DFT results

Formula  Symmetry  Case  Method  Remark  Result
aqueous cleavage of the B-O bond of B(OH)F-OSi(OH)3 (a cluster model of borosilicate glass) by HO2⁻ (keeping its O-O bond)  -  3 further explicit waters, etchant at 1 mol/L, associative path  ωB97M-V/SMD//B3LYP-D4  this method missed its lab check  gas-phase electronic contribution to the activation free energy at 25 °C 85.5 kJ mol⁻¹; implicit solvation contribution to the free energy barrier at 25 °C 9.4 kJ mol⁻¹; ZPE part of the Gibbs barrier (25 °C) -9.2 kJ mol⁻¹; finite-temperature enthalpy correction to the Gibbs free energy barrier (without ZPVE) at 25 °C 3.1 kJ mol⁻¹; activation entropy term −TΔS‡ at 25 °C -7.8 kJ mol⁻¹
clean TiN(100)  -  one impact of a neutral 35 eV Ar atom, incident along the normal, aimed at a point 0.1 Å from the highest Ti atom, on a line that passes 0.10 Å from Ti 0.2 Å below the top and 0.10 Å from N 2.2 Å below the top, slab at 0 K  r²SCAN molecular dynamics  one trajectory, not a mean  largest depth attained by Ar along the inward normal from the uppermost host atom (negative above it) -1.02 angstrom; smallest projectile–N internuclear distance during the collision 2.30 angstrom; smallest projectile–Ti internuclear distance during the collision 1.43 angstrom; maximum recoil energy of any Ti target atom 20.93 eV; maximum recoil energy of any N target atom 5.76 eV
amorphous Ga-Zn-O with Ga:Zn = 5:1  -  O atom (bonded to 3 Ga; 3.00 Å from the defect) at an O vacancy with one H 3.9 Å away (charge +1; as H on metal; the missing O was bonded to 3 Ga; the metals nearest to the vacant site are Ga at 1.8 Å, Ga at 2.1 Å, Ga at 2.4 Å, Ga at 2.9 Å and Ga at 3.2 Å)  r2SCAN meta-GGA  such values missed their lab check; a learned potential made the glass  ¹⁷O QCC (C_Q) 5.95 MHz; electric-field-gradient (EFG) asymmetry η 0.07
amorphous In-Ga-O with In:Ga = 3:1  -  O atom (neighbours In at 2.10 Å (which has 5 O), In at 2.20 Å (5 O), In at 2.24 Å (5 O), In at 2.36 Å (6 O)), defect-free, quenched sample 7, 1 eV broadening, energy scale calibrated to ZnO's measured peak  LAK with a full core hole on r²SCAN geometries  such values missed their lab check; a learned potential made the glass  O K-edge absorption onset at a cross section of 0.25 Mb 531.45 eV; O K-edge absorption centroid position in the 528–548 eV window 538.00 eV; oxygen K-edge absorption peak energy (1st of 2 peaks) 533.4 eV; O K-edge absorption peak energy (2nd of 2 peaks) 539.4 eV
α-quartz SiO2  P3221  Al on Si's site next to Sn on Si's site, charge +1, spin 1, about C1 symmetry, nucleus: O with 1 Si at 1.68 Å and 1 Al at 1.79 Å, 2.76 Å from the atom with the most spin  DD-PBE0 on HSE06 geometries  HSE06, which gave the structure, may spread the hole too far  isotropic hyperfine interaction with the oxygen-17 nucleus -30.2 MHz; axial component of the ¹⁷O hyperfine tensor, (A∥ − A_iso)/2 -65.4 MHz; ¹⁷O quadrupole coupling constant -14.5 MHz; N↑ − N↓ in the atom's Voronoi cell 0.866 electrons
(2×2) reconstruction of clean GaAs(111)A  -  reaction InCH3(g) → InCH3* (adsorption of a growth species), 1.66 nm² cell  ωB97M-V//r²SCAN+rVV10  not checked against measurements  E_ads (negative for exothermic adsorption) -0.84 eV
tetragonal (P4mm) PbZr₀.₅Ti₀.₅O₃(001) sandwiched between short-circuited Pt(001) electrodes  -  16 cation planes thick, ending in (Zr,Ti)O2 below and PbO above, ordered alloy, fcc Pt strained to fit the film, abrupt single-domain model  TASK on r²SCAN+rVV10 geometries  not checked against measurements  difference in average electron barrier height of the two interfaces (polarization up minus down) -0.15 eV
indium gallium arsenide (InGaAs₂)  -  Ga PKA, CuAu-ordered zinc blende structure, bonded to 4 As, 144-atom cell at 0 K, kicked along [0.79 -1 -0.08], 30° from pointing at a bonded neighbour, on a line that passes 0.6 Å from the Ga atom 4.1 Å ahead, one trajectory after a recoil of 13.1 eV  r²SCAN molecular dynamics  -  PE at 6.77 fs, referenced to the perfect lattice 0.79 eV; PE at 8.7 fs, referenced to the perfect lattice 1.36 eV; PE at 12.72 fs, referenced to the perfect lattice 2.95 eV; PE at 17.13 fs, referenced to the perfect lattice 4.59 eV; PE at 27.78 fs, referenced to the perfect lattice 3.56 eV; PE at 39.45 fs, referenced to the perfect lattice 3.69 eV
reaction Rh(Me-amd)(CO)2* → Rh(CH3NC(CH3)NCH2)(CO)2* + H* on Rh(111)  -  Me-amd: N,N'-dimethylacetamidinate  harmonic transition-state theory on RPBE//rev-vdW-DF2  a ligand is bound by another atom than usual  200 °C forward rate constant, log10(k/s⁻¹) 10.9; 300 °C forward rate constant, log10(k/s⁻¹) 11.5; 400 °C forward rate constant, log10(k/s⁻¹) 11.9
ZnF2(110) with one added ZnF2 unit  -  reaction Zn(TMEDA)* + 2 F* → ZnF2(TMEDA)(g) (TMEDA = tetramethylethylenediamine) at the added Zn atom (originally bonded to 5 F), 1.65 nm² cell  ωB97M-V//r²SCAN+rVV10  not checked against measurements  E_des(etch product) 3.07 eV
SnF4(001)  -  reaction Sn(dmae)3* + F* → Sn vacancy + SnF(dmae)3(g) (dmae = 2-dimethylaminoethoxide) at a top Sn atom (originally bonded to 6 F), 1.65 nm² cell  RPBE//r²SCAN+rVV10  not checked against measurements; a state may be metastable; crowded by its periodic images  E_des(etch product) 1.16 eV
SiH₂Cl on C₆H₆-covered C54 TiSi₂(111) (Si-terminated, initially 1.7 C₆H₆/nm²)  -  1.82 nm² cell  RPBE//rev-vdW-DF2  the same calculation in rev-vdW-DF2 missed its lab check on clean surfaces; the clean surface's cell may differ in width  adsorption energy relative to that on the clean surface (positive = destabilized) -0.07 eV
amorphous HfSiO4  -  reaction Hf-O + CH3OH → Hf-OCH3 + H-O of one molecule with one Hf-O bond, at one 2.19 Å bond picked as typical, with the attacked Hf bonded to 7 O, and the leaving O to 1 Si and 2 Hf at angles of 87° and 136° to the bond, at the transition state  r²SCAN+rVV10  a learned potential made the glass; other bonds change too; the attacked bond doesn't fully break  imaginary-mode wavenumber with the rest of the host held rigid 1404 cm-1; Hf–O distance for the scissile bond (attacked to departing atom) 2.39 angstrom; distance between the attacked Hf and the O of the molecule 2.18 angstrom; internuclear distance r from the transferred H to the O of the attacking molecule 1.31 angstrom; distance between the leaving O and the transferred H 1.27 angstrom
HfZrO4  Pc  F on O's site next to Y on Zr's site, an ordered alloy, in its lowest form at each charge  DD-r²SCAN  not checked against measurements  minimum principal component of the elastic dipole tensor for q = 0 (positive = expansive) 5.7 eV; middle principal value of the elastic dipole tensor Pij at q = 0 (positive = expands the crystal) 8.1 eV; P1 in the 0 charge state (elastic dipole principal values ordered P1 ≥ P2 ≥ P3, positive for dilatation of the crystal) 12.1 eV
an O vacancy with added N near the interface of SiO2 on Si(001) (model 3)  -  5.6 Å into the amorphous SiO2 from interface 1  HSE06 hybrid DFT  one site in one model; not checked against measurements  energy change on passivation, with atoms exchanged with N₂ molecules and the Fermi level at the centre of the silicon band gap (negative if energy is released) -1.38 eV; passivation reaction energy ΔEr (products minus reactants, NH₃ source, 3/2 H₂ by-product, EF at mid-gap of Si) -0.27 eV
amorphous Ga-Zn oxide (Ga:Zn = 2:1)  -  Ga atom (bonded to 4 O; 3.81 Å from the defect) at an O vacancy (charge 0; the missing O was bonded to 2 Ga and 1 Zn; nearest metals Zn at 1.3 Å, Ga at 1.6 Å, Ga at 2.8 Å, Ga at 3.2 Å and Ga at 3.5 Å)  HSE06 on r²SCAN geometries  such values missed their lab check; a learned potential made the glass; includes a lasting rearrangement of the glass  ⁷¹Ga quadrupole coupling C_Q (eQV_zz/h) -20.9 MHz